Simulation summary

1. α-AlF3(01-12) at the pentacoordinated surface site, reaction Al(CH3)* + 2 F* → Al vacancy + AlF2(CH3)(g) at a top Al atom (originally bonded to 5 F), 1.92 nm² slab cell: HSE06-D3(BJ)//r²SCAN+rVV10 (remark: not checked against measurements; a state may be metastable) E_des of the etch product 4.10 eV
2. fluorinated α-Al2O3(0001), with 15.3 F per nm², reaction Al(OH)2* + F* → Al vacancy + AlF(OH)2(g) at a top Al atom (originally bonded to 3 O and 3 F), 1.37 nm² cell: HSE06-D3(BJ)//r²SCAN+rVV10 (remark: not checked against measurements) E_des of the etch product 5.03 eV